First-principles data

UFeGa₅ in P4/mmm, neutral Ga vacancy (12-fold site), 28 atoms per supercell; DFT (LDA); D(E) averaged from about 0.4 eV below to about 0.4 eV above E_F: 1.155 states/eV per atom; spin polarisation in the vicinity of the Fermi level: 27.07 %; total magnetization of the cell: 5.18 Bohr magnetons; largest on-site spin moment: 1.227 Bohr magnetons